DFT results

Compound  Symmetry  Theory  Incompressibility [GPa]
ordered Ga0.5Al0.5P0.25Sb0.75  Fmm2  PET-OMat-S (machine-learned potential)  53
Zn3Pt2La  P6/mmm  PET-MAD-S 1.6 (machine-learned potential)  118